{"formula": "RbIO3", "sg": "Pmn21", "xc": "DFT-r2SCAN", "conduction-band density-of-states effective mass [m_e]": 0.60, "300 K effective density of conduction-band states NC [cm^-3]": 1.2e+19, "E_CB2 − E_CB1 [eV]": 0.36, "effective mass of a hole (m*h) [m_e]": 0.84, "mh* (DOS) [m_e]": 0.81, "effective density of states at the valence band edge at 300 K [cm^-3]": 1.8e+19}
{"formula": "KNaSc2Cl8", "sg": "P2/m", "xc": "r2SCAN+rVV10", "conduction-band density-of-states effective mass [m_e]": 8.2, "300 K effective density of conduction-band states NC [cm^-3]": 5.9e+20, "E_CB2 − E_CB1 [eV]": 0.45, "effective mass of a hole (m*h) [m_e]": 6.0, "mh* (DOS) [m_e]": 13, "effective density of states at the valence band edge at 300 K [cm^-3]": 1.2e+21}
{"formula": "Cs2SnP2", "sg": "Ibam", "xc": "r2SCAN+rVV10", "conduction-band density-of-states effective mass [m_e]": 3.6, "300 K effective density of conduction-band states NC [cm^-3]": 1.7e+20, "E_CB2 − E_CB1 [eV]": 0.00, "effective mass of a hole (m*h) [m_e]": 1.2, "mh* (DOS) [m_e]": 1.2, "effective density of states at the valence band edge at 300 K [cm^-3]": 3.2e+19}
{"formula": "gamma-potassium nitrate", "xc": "DFT-r2SCAN", "conduction-band density-of-states effective mass [m_e]": 3.3, "300 K effective density of conduction-band states NC [cm^-3]": 1.5e+20, "E_CB2 − E_CB1 [eV]": 4.33, "effective mass of a hole (m*h) [m_e]": 4.1, "mh* (DOS) [m_e]": 4.7, "effective density of states at the valence band edge at 300 K [cm^-3]": 2.5e+20}
{"formula": "C5H11CoNO7S", "sg": "P21", "xc": "r2SCAN+rVV10", "conduction-band density-of-states effective mass [m_e]": 18, "300 K effective density of conduction-band states NC [cm^-3]": 1.9e+21, "ΔE to next CB (same spin) [eV]": 0.00, "energy offset to the CBM of the other spin channel [eV]": 1.29, "mh* (DOS) [m_e]": 22, "effective density of states at the valence band edge at 300 K [cm^-3]": 2.6e+21}
{"formula": "potassium chromium tin oxide (K2Cr2SnO6)", "sg": "C2/m", "xc": "r2SCAN+U", "conduction-band density-of-states effective mass [m_e]": 2.7, "300 K effective density of conduction-band states NC [cm^-3]": 1.1e+20, "ΔE to next CB (same spin) [eV]": 0.00, "effective mass of a hole (m*h) [m_e]": 13, "mh* (DOS) [m_e]": 15, "effective density of states at the valence band edge at 300 K [cm^-3]": 1.5e+21}
{"formula": "La2Bi4O9", "sg": "P-3c1", "xc": "DFT-r2SCAN", "conduction-band density-of-states effective mass [m_e]": 1.8, "300 K effective density of conduction-band states NC [cm^-3]": 6e+19, "E_CB2 − E_CB1 [eV]": 0.26, "effective mass of a hole (m*h) [m_e]": 0.94, "mh* (DOS) [m_e]": 1.0, "effective density of states at the valence band edge at 300 K [cm^-3]": 2.6e+19}
{"formula": "lanthanum molybdenum oxide (La3MoO6)", "sg": "R-3", "xc": "r2SCAN+U", "conduction-band density-of-states effective mass [m_e]": 4.2, "300 K effective density of conduction-band states NC [cm^-3]": 2.1e+20, "ΔE to next CB (same spin) [eV]": 0.01, "effective mass of a hole (m*h) [m_e]": 8.9, "mh* (DOS) [m_e]": 6.8, "effective density of states at the valence band edge at 300 K [cm^-3]": 4.4e+20}
{"formula": "BaCoOsO6", "sg": "P312", "xc": "r2SCAN+U", "conduction-band density-of-states effective mass [m_e]": 5.8, "300 K effective density of conduction-band states NC [cm^-3]": 3.5e+20, "ΔE to next CB (same spin) [eV]": 0.00, "effective mass of a hole (m*h) [m_e]": 12, "mh* (DOS) [m_e]": 10, "effective density of states at the valence band edge at 300 K [cm^-3]": 8.1e+20}
{"formula": "cesium vanadium nitride (CsVN2)", "sg": "Fd-3m", "xc": "DFT-r2SCAN", "conduction-band density-of-states effective mass [m_e]": 0.71, "300 K effective density of conduction-band states NC [cm^-3]": 1.5e+19, "E_CB2 − E_CB1 [eV]": 0.00, "effective mass of a hole (m*h) [m_e]": 0.32, "mh* (DOS) [m_e]": 2.9, "effective density of states at the valence band edge at 300 K [cm^-3]": 1.3e+20}
{"formula": "Li6NICl2", "sg": "C2/m", "xc": "DFT-r2SCAN", "conduction-band density-of-states effective mass [m_e]": 0.53, "300 K effective density of conduction-band states NC [cm^-3]": 9.6e+18, "E_CB2 − E_CB1 [eV]": 0.10, "effective mass of a hole (m*h) [m_e]": 3.0, "mh* (DOS) [m_e]": 8.0, "effective density of states at the valence band edge at 300 K [cm^-3]": 5.6e+20}
{"formula": "SrNb8O14", "sg": "Pbam", "xc": "DFT-r2SCAN", "conduction-band density-of-states effective mass [m_e]": 2.7, "300 K effective density of conduction-band states NC [cm^-3]": 1.1e+20, "E_CB2 − E_CB1 [eV]": 0.00, "effective mass of a hole (m*h) [m_e]": 4.4, "mh* (DOS) [m_e]": 8.5, "effective density of states at the valence band edge at 300 K [cm^-3]": 6.2e+20}
{"formula": "In2AgPSe2", "sg": "I-4m2", "xc": "r2SCAN+rVV10", "conduction-band density-of-states effective mass [m_e]": 0.062, "300 K effective density of conduction-band states NC [cm^-3]": 3.9e+17, "E_CB2 − E_CB1 [eV]": 1.69, "effective mass of a hole (m*h) [m_e]": 0.65, "mh* (DOS) [m_e]": 1.5, "effective density of states at the valence band edge at 300 K [cm^-3]": 4.5e+19}
{"formula": "potassium copper vanadium chloride (KCu2VCl8)", "sg": "P-1", "xc": "r2SCAN+rVV10", "conduction-band density-of-states effective mass [m_e]": 7.4, "300 K effective density of conduction-band states NC [cm^-3]": 5e+20, "ΔE to next CB (same spin) [eV]": 0.03, "effective mass of a hole (m*h) [m_e]": 13, "mh* (DOS) [m_e]": 13, "effective density of states at the valence band edge at 300 K [cm^-3]": 1.1e+21}
{"formula": "RhPdGeO6", "sg": "P42nm", "xc": "DFT-r2SCAN", "conduction-band density-of-states effective mass [m_e]": 8.0, "300 K effective density of conduction-band states NC [cm^-3]": 5.7e+20, "ΔE to next CB (same spin) [eV]": 0.00, "energy offset to the CBM of the other spin channel [eV]": 0.22, "effective mass of a hole (m*h) [m_e]": 2.1, "mh* (DOS) [m_e]": 4.1}
{"formula": "C14H10ClN3S", "sg": "P-1", "xc": "r2SCAN+rVV10", "conduction-band density-of-states effective mass [m_e]": 7.5, "300 K effective density of conduction-band states NC [cm^-3]": 5.1e+20, "E_CB2 − E_CB1 [eV]": 0.06, "effective mass of a hole (m*h) [m_e]": 23, "mh* (DOS) [m_e]": 12, "effective density of states at the valence band edge at 300 K [cm^-3]": 1e+21}
{"formula": "thallium chromium selenide (Tl3CrSe3)", "sg": "P21/m", "xc": "r2SCAN+rVV10", "conduction-band density-of-states effective mass [m_e]": 0.44, "300 K effective density of conduction-band states NC [cm^-3]": 7.3e+18, "ΔE to next CB (same spin) [eV]": 0.00, "effective mass of a hole (m*h) [m_e]": 0.35, "mh* (DOS) [m_e]": 0.76, "effective density of states at the valence band edge at 300 K [cm^-3]": 1.7e+19}
{"formula": "sodium silver lead fluoride (Na2AgPbF8)", "sg": "Cmmm", "xc": "DFT-r2SCAN", "conduction-band density-of-states effective mass [m_e]": 22, "300 K effective density of conduction-band states NC [cm^-3]": 2.5e+21, "ΔE to next CB (same spin) [eV]": 0.98, "effective mass of a hole (m*h) [m_e]": 40, "mh* (DOS) [m_e]": 19, "effective density of states at the valence band edge at 300 K [cm^-3]": 2.1e+21}
{"formula": "β-BiKP2Se6", "xc": "r2SCAN+rVV10", "conduction-band density-of-states effective mass [m_e]": 3.8, "300 K effective density of conduction-band states NC [cm^-3]": 1.8e+20, "E_CB2 − E_CB1 [eV]": 0.00, "effective mass of a hole (m*h) [m_e]": 1.9, "mh* (DOS) [m_e]": 2.3, "effective density of states at the valence band edge at 300 K [cm^-3]": 8.5e+19}
{"formula": "magnesium mercury telluride (MgHgTe2)", "sg": "Pmn21", "xc": "r2SCAN+rVV10", "conduction-band density-of-states effective mass [m_e]": 0.12, "300 K effective density of conduction-band states NC [cm^-3]": 9.8e+17, "E_CB2 − E_CB1 [eV]": 1.25, "effective mass of a hole (m*h) [m_e]": 0.44, "mh* (DOS) [m_e]": 1.2, "effective density of states at the valence band edge at 300 K [cm^-3]": 3.1e+19}
{"formula": "TiBr2Cl", "sg": "Amm2", "xc": "r2SCAN+U+rVV10", "conduction-band density-of-states effective mass [m_e]": 15, "300 K effective density of conduction-band states NC [cm^-3]": 1.5e+21, "ΔE to next CB (same spin) [eV]": 0.00, "effective mass of a hole (m*h) [m_e]": 2.8, "mh* (DOS) [m_e]": 5.9, "effective density of states at the valence band edge at 300 K [cm^-3]": 3.6e+20}
{"formula": "KAcS2O8", "sg": "P-1", "xc": "DFT-r2SCAN", "conduction-band density-of-states effective mass [m_e]": 0.52, "300 K effective density of conduction-band states NC [cm^-3]": 9.3e+18, "E_CB2 − E_CB1 [eV]": 0.47, "effective mass of a hole (m*h) [m_e]": 13, "mh* (DOS) [m_e]": 13, "effective density of states at the valence band edge at 300 K [cm^-3]": 1.1e+21}
{"formula": "hexagonal TcBaO3", "xc": "DFT-r2SCAN", "conduction-band density-of-states effective mass [m_e]": 2.6, "300 K effective density of conduction-band states NC [cm^-3]": 1.1e+20, "ΔE to next CB (same spin) [eV]": 0.05, "effective mass of a hole (m*h) [m_e]": 4.0, "mh* (DOS) [m_e]": 8.4, "effective density of states at the valence band edge at 300 K [cm^-3]": 6.1e+20}
{"formula": "K5AsS4F2", "sg": "Amm2", "xc": "r2SCAN+rVV10", "conduction-band density-of-states effective mass [m_e]": 1.3, "300 K effective density of conduction-band states NC [cm^-3]": 3.7e+19, "E_CB2 − E_CB1 [eV]": 1.72, "effective mass of a hole (m*h) [m_e]": 4.1, "mh* (DOS) [m_e]": 5.7, "effective density of states at the valence band edge at 300 K [cm^-3]": 3.4e+20}
{"formula": "C16H10S2", "sg": "P-1", "xc": "r2SCAN+rVV10", "conduction-band density-of-states effective mass [m_e]": 3.5, "300 K effective density of conduction-band states NC [cm^-3]": 1.7e+20, "E_CB2 − E_CB1 [eV]": 0.05, "effective mass of a hole (m*h) [m_e]": 15, "mh* (DOS) [m_e]": 8.7, "effective density of states at the valence band edge at 300 K [cm^-3]": 6.4e+20}
{"formula": "Zn2SeO3F2", "sg": "Pnma", "xc": "DFT-r2SCAN", "conduction-band density-of-states effective mass [m_e]": 8.2, "300 K effective density of conduction-band states NC [cm^-3]": 5.9e+20, "E_CB2 − E_CB1 [eV]": 0.00, "effective mass of a hole (m*h) [m_e]": 4.6, "mh* (DOS) [m_e]": 12, "effective density of states at the valence band edge at 300 K [cm^-3]": 1e+21}
{"formula": "EuBaSiS4", "sg": "P21/m", "xc": "r2SCAN+rVV10", "conduction-band density-of-states effective mass [m_e]": 0.66, "300 K effective density of conduction-band states NC [cm^-3]": 1.3e+19, "ΔE to next CB (same spin) [eV]": 0.72, "energy offset to the CBM of the other spin channel [eV]": 0.22, "mh* (DOS) [m_e]": 16, "effective density of states at the valence band edge at 300 K [cm^-3]": 1.6e+21}
{"formula": "cobalt gallium aluminum oxide (CoGaAlO4)", "sg": "P41", "xc": "r2SCAN+U", "conduction-band density-of-states effective mass [m_e]": 0.35, "300 K effective density of conduction-band states NC [cm^-3]": 5.2e+18, "ΔE to next CB (same spin) [eV]": 0.22, "effective mass of a hole (m*h) [m_e]": 32, "mh* (DOS) [m_e]": 21, "effective density of states at the valence band edge at 300 K [cm^-3]": 2.4e+21}
{"formula": "thallium bismuth neptunium oxide (Tl2BiNpO6)", "sg": "Fm-3m", "xc": "DFT-r2SCAN", "conduction-band density-of-states effective mass [m_e]": 28, "300 K effective density of conduction-band states NC [cm^-3]": 3.8e+21, "E_CB2 − E_CB1 [eV]": 0.75, "effective mass of a hole (m*h) [m_e]": 1.9, "mh* (DOS) [m_e]": 5.2, "effective density of states at the valence band edge at 300 K [cm^-3]": 3e+20}
{"formula": "strontium gold telluride (SrAu2Te2)", "sg": "I41/amd", "xc": "r2SCAN+rVV10", "conduction-band density-of-states effective mass [m_e]": 0.57, "300 K effective density of conduction-band states NC [cm^-3]": 1.1e+19, "E_CB2 − E_CB1 [eV]": 0.00, "effective mass of a hole (m*h) [m_e]": 0.58, "mh* (DOS) [m_e]": 0.92, "effective density of states at the valence band edge at 300 K [cm^-3]": 2.2e+19}
{"formula": "C10H18BaN2O18", "sg": "C2/m", "xc": "r2SCAN+rVV10", "conduction-band density-of-states effective mass [m_e]": 5.9, "300 K effective density of conduction-band states NC [cm^-3]": 3.6e+20, "E_CB2 − E_CB1 [eV]": 0.00, "effective mass of a hole (m*h) [m_e]": 3.8, "mh* (DOS) [m_e]": 5.2, "effective density of states at the valence band edge at 300 K [cm^-3]": 3e+20}
{"formula": "Zn4SeS3", "sg": "R3m", "xc": "DFT-r2SCAN", "conduction-band density-of-states effective mass [m_e]": 0.18, "300 K effective density of conduction-band states NC [cm^-3]": 2e+18, "E_CB2 − E_CB1 [eV]": 0.98, "effective mass of a hole (m*h) [m_e]": 0.90, "mh* (DOS) [m_e]": 2.1, "effective density of states at the valence band edge at 300 K [cm^-3]": 7.5e+19}